Simulation summary

Q: What does r²SCAN give for the (10-10) surface of hcp Co [P63/mmc]?
A: The surface formation energy is 2.37 J/m^2.
Experimentally, Co (β (HCP), P63/mmc) has a mean surface energy of 2.1 J/m².

Task: estimate the r2SCAN+rVV10 result for Ba4Nb6O19 [I23].
Answer: V/N 15.1 Å³/atom

Q: What does the study of a defect in HSE06 (with r2SCAN+rVV10's lattice and size correction) give for Ti replacing Cd in ordered Mg0.75Cd0.25Te [P-4m2]?
A: The E_C − E_D (HSE06) is 1.69 eV and the deepest defect transition level measured from the nearer of the VBM and CBM (HSE06) is 1.08 eV.

Task: estimate the r2SCAN+U result for the VMg2O3 (10-12) surface [P-3m1].
Answer: E_ad of H2O on a metal(loid) cation -0.70 eV, E_ad of NH3 on a metal(loid) cation -0.79 eV and adsorption energy difference (H2O minus NH3) at a metal or metalloid cation site 0.08 eV

Q: What does r2SCAN+D4 give for ordered GeSe0.5S0.5 [Pmc21]?
A: The K_0 is 27 GPa.

Task: estimate the r²SCAN result for Ni5RbAs3 [Cmcm].
Answer: V/N 15.4 Å³/atom

Q: What does r²SCAN give for the (010) surface of hübnerite (WMnO4) (on: cation)?
A: The E_ad of H2O on a metal(loid) cation is -0.80 eV, the E_ad of NH3 on a metal(loid) cation is -0.98 eV and the adsorption energy difference (H2O minus NH3) at a metal or metalloid cation site is 0.17 eV.

Q: What does r2SCAN+rVV10 give for Zn4TeS3 [Pmn21]?
A: The V/N is 21.3 Å³/atom.